Calculated properties

Within r2SCAN, a Zn atom (bonded to 4 O; 3.92 Å from the defect) at interstitial H (charge -1; as H on metal; nearest metals Zn at 1.6 Å, Zn at 1.7 Å, In at 2.9 Å, In at 2.9 Å and Zn at 3.0 Å) in amorphous 1:1:4 indium-gallium-zinc oxide (remark: such values missed their lab check; a learned potential made the glass; usually not the lowest form at this charge) is found to have a ⁶⁷Zn NQCC (C_Q) of -18.8 MHz and a η (EFG) of 0.43.
gaseous CF2Br2 (name: dibromodifluoromethane) was studied in binary-encounter-Bethe (BEB) theory on G0W0 levels//ωB97X-D3(BJ) (remark: not checked against measurements), where its total electron impact ionisation cross-section at 100 eV equals 11.3 Å², its total electron impact ionisation cross-section at 200 eV equals 9.19 Å², its total electron impact ionisation cross-section at 500 eV equals 5.53 Å² and its total electron impact ionisation cross-section at 1000 eV equals 3.39 Å².
Substitutional Si on the P site at the P core of a Lomer dislocation in cubic Ga1 P1 in F4̄3m, No. 216 (Burgers vector 1/2⟨110⟩, line along ⟨110⟩, glide plane (001), core structure: 5/7 ring, one defect per 15.4 Å of line) was studied in dielectric-dependent r2SCAN hybrid on r2SCAN geometries (remark: the same calculation in r2SCAN missed its lab check in Si; includes the potential of a charged line, which depends on the cell; the crystal between the cell's cores is strongly sheared), where its defect–dislocation binding energy for q = -1, positive for attraction equals 1.02 eV.
Within HSE06 ΔSCF on r2SCAN+rVV10 geometries, an F atom (bonded to Al of the surface) of reacted F2 (split into 2 × F (on Al)) on bare AlN(10-10) (coverage 1.08 per nm²) (remark: not checked against measurements; other products may be lower) is found to have a F 1s core-level shift with respect to F bound to another F in gaseous F₂ of -7.63 eV.